First-principles data

r²SCAN gives a Ga atom (bonded to 4 O; 3.35 Å from the defect) at interstitial H (charge -1; as a hydroxyl; nearest metals Ga at 2.6 Å, In at 2.7 Å, Ga at 2.8 Å, Ga at 2.9 Å and Ga at 3.2 Å) in In-Ga-O in the amorphous phase (In:Ga at. ratio 1:5) (remark: such values missed their lab check; a learned potential made the glass; metals trap two of the electrons, and in HSE06 such forms are almost never as stable as charge +1; includes a lasting rearrangement of the glass; the sign means little, as η is near 1) a C_Q(⁷¹Ga) of 15.2 MHz and an asymmetry parameter η of the electric field gradient tensor of 0.96.